* Ba2Pt2Au (Immm, #71): r2SCAN (remark: metallic, and in good metals electrons carry most of the heat) K/μ 2.99, longitudinal speed of sound 3.04 km s⁻¹, shear wave velocity 1.46 km s⁻¹, average acoustic velocity 1.65 km s⁻¹, Debye temperature TD 165 K, amorphous limit of the lattice thermal conductivity 0.38 W m-1 K-1
* BaPd4Si4 (I4/m, #87): r2SCAN maximum ρλ over the transport axes 87.3 ×10⁻¹⁶ Ω m²
* Ca2AgGe3 (Fmmm, #69): r2SCAN mean imaginary dielectric constant ε₂ due to interband transitions at wavelengths of 800 to 2500 nm 15
* NiPd3Si4 (P21/m, #11): r2SCAN unscreened free-electron (Drude) plasma energy 5.07 eV, minimum Drude plasma frequency over polarization directions 4.39 eV, position of the lowest plasmon resonance 20.04 eV, percentage of solar radiation absorbed by an opaque slab 45 %, visible light transmission (VLT) through a 10 nm film 25 %, spectral width of the hyperbolic regime 0.00 eV
* TiAu6Al2 (Fmmm, #69): r2SCAN Fermi-level density of states g(EF) in the presence of SOC 0.24 per eV per atom
* Sc5MnRh6 (Immm): r2SCAN fractional change in magnetic moment per fractional change in volume 0.52, bulk modulus 153 GPa
* C3H11NO7P2Zn (P-1): r2SCAN+rVV10 Vzz(N) -3.37 ×10²¹ V/m², electric field gradient asymmetry η at the nitrogen nucleus 0.31, magnitude of the N quadrupole coupling constant 1.67 MHz, highest N NQR frequency 1.38 MHz, Vzz(Zn) -2.90 ×10²¹ V/m², electric field gradient asymmetry η at the zinc nucleus 0.97
* CaAg2Sn2 (C2/m, #12): r2SCAN mean net atomic charge of Ca from Bader analysis 1.44 e, mean net atomic charge of Ag from Bader analysis -0.34 e, mean net atomic charge of Sn from Bader analysis -0.38 e